{"formula": "Fe₂SbTe", "sg": "No. 187", "xc": "DFT (PBEsol)", "longitudinal wave velocity of the polycrystalline aggregate [km/s]": 4.942, "isotropic aggregate VS [km/s]": 2.820, "Debye temperature derived from elastic moduli [K]": 364.1}
{"formula": "Al5P3As2", "sg": "Imm2", "xc": "DFT (PBEsol)", "longitudinal wave velocity of the polycrystalline aggregate [km/s]": 6.867, "isotropic aggregate VS [km/s]": 3.837, "Debye temperature derived from elastic moduli [K]": 458.2}
{"formula": "Ti3InC", "sg": "Pm-3m", "case": "on the lattice of Sc3InC", "xc": "MACE-MPA-0 (machine-learned potential)", "longitudinal wave velocity of the polycrystalline aggregate [km/s]": 4.624, "isotropic aggregate VS [km/s]": 2.764, "Debye temperature derived from elastic moduli [K]": 343.0}
{"formula": "CaPt2", "sg": "Fd-3m", "case": "on the lattice of CaAl2", "xc": "PET-OMat-S (machine-learned potential)", "longitudinal wave velocity of the polycrystalline aggregate [km/s]": 3.251, "isotropic aggregate VS [km/s]": 1.730, "Debye temperature derived from elastic moduli [K]": 207.1}
{"formula": "FeCo₃", "sg": "No. 221", "xc": "MACE-MPA-0 (machine-learned potential)", "longitudinal wave velocity of the polycrystalline aggregate [km/s]": 4.950, "isotropic aggregate VS [km/s]": 2.349, "Debye temperature derived from elastic moduli [K]": 350.5}
{"formula": "In₂Pt", "sg": "No. 225", "xc": "PET-OMat-S (machine-learned potential)", "longitudinal wave velocity of the polycrystalline aggregate [km/s]": 3.344, "isotropic aggregate VS [km/s]": 1.471, "Debye temperature derived from elastic moduli [K]": 175.1}
{"formula": "fcc niobium dihydride", "xc": "MACE-MPA-0 (machine-learned potential)", "longitudinal wave velocity of the polycrystalline aggregate [km/s]": 6.786, "isotropic aggregate VS [km/s]": 2.932, "Debye temperature derived from elastic moduli [K]": 495.9}
{"formula": "AuNi₇", "sg": "No. 225", "case": "on the lattice of CuNi7", "xc": "MACE-MPA-0 (machine-learned potential)", "longitudinal wave velocity of the polycrystalline aggregate [km/s]": 6.152, "isotropic aggregate VS [km/s]": 3.086, "Debye temperature derived from elastic moduli [K]": 463.1}